Simulation summary

bond cleavage in CH3CH2I* yielding C2H5* and I* on the (110) facet of Mo after preadsorption of 2.3 C5H4Et per nm², slab area 1.75 × 10⁻¹⁴ cm² per cell by harmonic transition-state theory on r2SCAN+rVV10//rev-vdW-DF2 (remark: the same calculation in rev-vdW-DF2 missed its lab check on clean surfaces' barriers; the barrier may be too high, as the path starts above the reactants' lowest state; the barrier may be too low, as DFT didn't follow the whole path; any barrier to entering the layer is left out) → log10 of the probability of reaction per impinging gas molecule at 300 °C, provided the layer does not block it 0.0
amorphous ternary oxide containing indium and gallium in a mole ratio of 3 to 1, O atom (bonded to 2 In and 1 Ga at 1.90 to 2.07 Å), defect-free, melt-quenched sample 8 by r²SCAN (remark: such values missed their lab check; a learned potential made the glass) → electric quadrupole coupling constant C_Q of the O-17 nucleus 4.40 MHz, electric-field-gradient (EFG) asymmetry η 0.35
the reaction NH2* → NH* + H* on Si/Ti-terminated Ti5Si3(0001) by optB88-vdW//rev-vdW-DF2 (remark: not checked against measurements; the program warned about an electronic state) → energy of reaction with all species adsorbed separately -1.79 eV
the reaction RuCl2(CO)3* + AlCl3* → RuCl(CO)3* + AlCl4* on Al/Ru-terminated RuAl(110) by harmonic transition-state theory on r2SCAN+rVV10//rev-vdW-DF2 (remark: the same calculation in rev-vdW-DF2 missed its lab check on barriers; a much lower path may exist; the slab's lower magnetic state isn't used) → log10 of the forward rate constant in site⁻¹ s⁻¹ at 200 °C and unit coverages -8.7, log10 of the forward rate constant in site⁻¹ s⁻¹ at 300 °C and unit coverages -5.0, log10 of the forward rate constant in site⁻¹ s⁻¹ at 400 °C and unit coverages -2.4, base-10 logarithm of the per-site reverse rate constant in s⁻¹ at 300 °C and unit coverages -6.0
the reaction Hf(MeCp)2* → Hf(cyclo[C(CH2)CHCHCHCH])(MeCp)* + H* on Hf/N-terminated HfN(100) by RPBE//rev-vdW-DF2 (remark: the barrier may be too low, as DFT didn't follow the whole path) → E_a from the adsorbed reactant 0.84 eV
Si, substitutional S atom paired with a N interstitial, charge 0, spin 1/2, about Cs symmetry, nucleus: N with 3 Si at 1.71 to 1.77 Å, part of the defect, 5.34 Å from the atom with the most spin by HSE (remark: the cell is far too small for this state) → ¹⁴N A-tensor eigenvalue of smallest magnitude 0.79 MHz, nitrogen-14 hyperfine interaction tensor eigenvalue with the middle absolute value 0.83 MHz, principal ¹⁴N hyperfine coupling constant of largest magnitude 1.34 MHz, core contribution to A_iso(¹⁴N) -0.14 MHz
free-standing (001) slab of polar orthorhombic (Pca21) ZrO2 with 6 cation layers, bulk polarization along c, 1×2 supercell, OH⁻ on the positive termination and H⁺ on the negative one, each at a coverage of 1 per 53 Å² cell by one-shot HSE06 on r2SCAN+rVV10 orbitals and geometries (remark: not checked against measurements; includes the effect of the field from its faces' net charge; rough, as the bare film leaves this phase) → formation energy per pair of surface charges from the clean film and H2O (negative when energetically favoured) 0.416 eV
hydroxylated hexagonal La2O3(0001), with 10.0 OH per nm², reaction O-H* + LaCp3 → O-La(C5H5)2* + CpH (first ligand exchange), 1.20 nm² cell by rev-vdW-DF2//r2SCAN+rVV10 (remark: not checked against measurements) → adsorption energy before reaction, E(adsorbed) − E(separated) -1.76 eV, E(separated products) − E(separated reactants) -0.80 eV, E(separated products, best site found) − E(separated reactants) -1.04 eV, reaction energy from separated reactants to adsorbed products, before desorption -1.33 eV, desorption energy of the gas-phase product 0.53 eV
step CH2C(C)CH* → CH2CC* + CH* on the (001) surface of η2-CuAl (b < c < a) with Al/Cu termination by harmonic transition-state theory on RPBE//rev-vdW-DF2 → 200 °C forward rate constant, log10(k/s⁻¹) -2.6, 300 °C forward rate constant, log10(k/s⁻¹) 0.2, 400 °C forward rate constant, log10(k/s⁻¹) 2.1, base-10 logarithm of the per-site reverse rate constant in s⁻¹ at 300 °C and unit coverages -1.5
amorphous SiO2 bearing 4.1 fluorine atoms per square nanometer, N atom (bonded to 2 C and Hf; N-C 1.45 to 1.46 Å, N-Hf 2.09 Å) of intact adsorbed HfCp(NMe2)3, adsorption density 0.69 nm⁻² by r2SCAN ΔSCF on r2SCAN+rVV10 geometries (remark: its lab check passed, but had no case like this; one small patch, and a learned potential made the glass; the surface is metastable, as it has a lower form) → BE(N 1s) relative to E_vac of the surface prior to adsorption (single-line experimental calibration) 403.30 eV
the aqueous oxidation of the Si-P bond of SiH2(OH)-PH2 (a cluster model of phosphorus-doped silicon) by peracetic acid with HF, 3 further explicit waters, etchant at 1 mol/L, its parts already together, a second alternative to the lowest path found, multistep oxidation by r2SCAN-D4/SMD//B3LYP-D4 (remark: this method missed its lab check; the vibrations don't confirm a saddle) → free energy of activation ΔG_act (25 °C, max. rise from reactants or any prior minimum) 48.5 kJ mol⁻¹
layered hexagonal GaN co-doped with 4.17 cat% Mg and 4.17 cat% Ge, held flat, fully relaxed, single Ga44Mg2Ge2N48 SQS by DFT-LDA (remark: not checked against measurements) → E − E_wz 463.2 meV per formula unit